Calculated properties

At the r²SCAN+rVV10 level, HF/anatase-TiO2(101) (coverage 1.7 nm⁻², clean starting surface) (surface area of 1.16 nm² per cell) (remark: from a provisional projection) shows a back-bond strength as mean ICOHP before modification, O–Ti bonds that stay intact at surface O bonding to 1 added H of -5.92 eV and a mean ICOHP per intact O–Ti back bond in the modified surface, surface O carrying 1 added H of -3.71 eV.